Simulation summary

Task: estimate the rev-vdW-DF2 result for Si2Cl6 adsorbed on Ni-terminated δ-Ni2Si(100) (axes b < a < c) precovered with 22.9 Ni per nm² (1.05 nm² cell) (remark: this method missed its lab check on clean surfaces).
Answer: ΔE_ads (negative for stable adsorption) -1.20 eV and change in adsorption energy relative to the clean surface (positive = weaker binding) -0.10 eV

Q: What does r2SCAN+rVV10//rev-vdW-DF2 give for H2O on Al/Co-terminated CoAl(110) with 6.6 preadsorbed AlCl per nm² (0.91 nm² cell) (remark: the same calculation in rev-vdW-DF2 missed its lab check on clean surfaces; an adsorbed state may be short-lived; the slab's lower magnetic state isn't used)?
A: The ΔE_ads (negative for stable adsorption) is -0.50 eV and the change in adsorption energy relative to the clean surface (positive = weaker binding) is -0.01 eV.

Task: estimate the RPBE//rev-vdW-DF2 result for AlH3(N(CH3)3) adsorbed on Al-terminated γ-TiAl(110) precovered with 7.3 Br per nm² (1.37 nm² cell) (remark: the same calculation in rev-vdW-DF2 missed its lab check on clean surfaces; the surface itself rearranges; the layer rearranges into a lower form than its reference; an adsorbed state may be short-lived; it may split as it lands; the layer has a lower arrangement that the search missed; may include a further rebuilding of the surface).
Answer: ΔE_ads (negative for stable adsorption) -0.79 eV and change in adsorption energy relative to the clean surface (positive = weaker binding) 0.24 eV

Task: estimate the optB88-vdW//rev-vdW-DF2 result for CH3OH on Me-amd-precovered Ir(111) (2.5 Me-amd/nm²) (1.61 nm² cell, Me-amd: N,N'-dimethylacetamidinate) (remark: the same calculation in rev-vdW-DF2 missed its lab check on clean surfaces).
Answer: ΔE_ads (negative for stable adsorption) -0.80 eV

Task: estimate the optB88-vdW//rev-vdW-DF2 result for SiHCl3* on Si-terminated RhSi(011) (MnP prototype, b < a < c) at a preadsorbed Rh coverage of 20.2 nm⁻² (1.58 nm² cell) (remark: the same calculation in rev-vdW-DF2 missed its lab check on clean surfaces; an adsorbed state may be short-lived; it may split as it lands).
Answer: ΔE_ads (negative for stable adsorption) -0.88 eV and change in adsorption energy relative to the clean surface (positive = weaker binding) -0.30 eV

Task: estimate the rev-vdW-DF2 result for H2 adsorbed on Ni/Si-terminated NiSi(111) precovered with 1.9 (EtCp) per nm² (1.54 nm² cell) (remark: this method missed its lab check on clean surfaces).
Answer: ΔE_ads (negative for stable adsorption) -0.09 eV

Q: What does RPBE//rev-vdW-DF2 give for Al(CH3CH(CH2)CH3)2F adsorbed on Al-terminated D0₂₃-ZrAl3(110) (remark: the same calculation in rev-vdW-DF2 missed its lab check; some starts fell apart, so it may be short-lived)?
A: The ΔE_ads (negative for stable adsorption) is -0.41 eV and the ΔE_f [Al(s), CH4(g), HF(g), H2(g) reference] is 4.62 eV.

Q: What does HSE06-D3//r2SCAN+rVV10 give for CoCp(CO)2 adsorbed on bare GaAs(110) (coverage 0.74 per nm², intact) (remark: the same calculation in r2SCAN+rVV10 missed its lab check)?
A: The binding energy to the surface (negative if bound) is -0.84 eV.